Q: What does rev-vdW-DF2//r²SCAN+rVV10 give for hexafluoroacetylacetone (enol) adsorbed on Si(100)-(2×1), with one H on each dimer atom (coverage 0.85 per nm², reacted: C5H3O2F6 (with H from the surface, on Si)) (remark: not checked against measurements; other products may be lower)?
A: The energy of reactive adsorption from the gas phase, negative for exothermic adsorption is -1.49 eV.

Task: estimate the RPBE-D3//r²SCAN+rVV10 result for the CO₂ adsorption complex on OH-covered amorphous SiO₂, with 4.1 OH groups/nm² (coverage 0.69 per nm², reacted: its C on 1 O, 1 of its O on 1 Si, inserted into a surface bond, and in the surface 1 Si-O bond opened) (remark: the same calculation in r2SCAN+rVV10 missed its lab check; one small patch, and a learned potential made the glass; the surface is metastable, as it has a lower form; other products may be lower).
Answer: energy of reactive adsorption from the gas phase, negative for exothermic adsorption -0.11 eV

Task: estimate the HSE06-D3//r²SCAN+rVV10 result for adsorption system of Si₂Cl₆ on hydroxylated HfO₂(1̄11) (monoclinic phase), 2.3 terminal and 2.3 bridging OH nm^-2 (coverage 0.76 per nm², reacted: split into Si2Cl5 (on Hf and O) and Cl (on Hf), 1 Si-Cl bond opened) (remark: not checked against measurements; other products may be lower).
Answer: energy of reactive adsorption from the gas phase, negative for exothermic adsorption -3.30 eV